r2SCAN+rVV10 predicts that the band of the Hf-N stretch of N bonded to two C and Hf (mixed with the skeletal bend at N bonded to two C and Hf; rock of CH3 bonded to N; 2 modes per cell) at the reacting site after the step Ge-O-H* + Hf(NMe2)4 → Ge-O-Hf(NMe2)3* + HNMe2 (earlier: GeCl4 binds at O-H and loses Cl as HCl, then H2O replaces the grafted group's Cl with OH, releasing HCl (three times)) on α-cristobalite SiO2(101) with 4.9 single silanols per nm² (1.6 nm² cell) (remark: not checked against measurements; the product may have lower forms) has an integrated IR absorption intensity per cell, polarised along the surface normal of 10 km/mol.